GGA-PBE run on orthorhombic Ti₂CN(001) surface in Pmmn, 6.0 Å film finished: work function = 3.8 eV
rVV10 run on TaVC2 in P4/mmm, (110) surface, 10.9 Å film finished: work function = 4.1 eV
GGA-PBE run on WP2 in Cmc21, (010) surface, 16.7 Å film finished: work function = 5.0 eV
DFT-LDA run on hexagonal niobium gallium carbide(101̄0) surface in P6₃/mmc, 10.7 Å film finished: work function = 4.3 eV
GGA-PBEsol run on TaNbN2 in P-6m2, (11-20) surface, 4.4 Å film finished: work function = 4.1 eV
SCAN run on monoclinic SbVS₄ in P2/m, two-dimensional structure, 2 layers (remark: doubtful) finished: work function = 5.8 eV
GGA-PBEsol run on monoclinic Al₂Cu(001) surface in P2/m, 6.6 Å film finished: work function = 4.3 eV
r²SCAN run on Fe3Ge in Pm-3m, (111) surface, 6.3 Å film finished: work function = 4.7 eV